DFT results

gas-phase dissociation Si(NEtMe)(OMe)2 → Si(OMe)2 + NEtMe by r2SCAN-D4//ωB97X-D3(BJ) (remark: not checked against measurements) → bond dissociation energy at 0 K 1.97 eV
unimolecular gas-phase decomposition of Zr(NH$_2$)$_3$ to Zr(NH$_2$)$_2$ + NH$_2$ by CCSD(T)//ωB97X-D3(BJ) (remark: not checked against measurements; a ground state's spin is unsure) → bond dissociation energy at 0 K 4.52 eV